{"compound": "trigonal GeSi3O8", "space_group": "No. 150", "system": "ordered P321 structure with 12% unlike-atom pairs", "method": "HSE06", "remark": "doubtful: it includes the strain energy of another functional's geometry", "total-energy difference E − E(ordered P3) [meV per atom]": -4.894}